First-principles data

crystal  symmetry  system  theory  remark  formation energy [eV/atom]
monoclinic CoPdPtNi2  Pm, no. 6  (1,1) superlattice  r²SCAN  doubtful: it includes the strain energy of another functional's geometry  0.01